Task: estimate the DFT (PBEsol) result for ZrK<sub>2</sub>PoO<sub>6</sub> [Fm-3m, cubic] (remark: doubtful).
Answer: ε<sub>s</sub> 24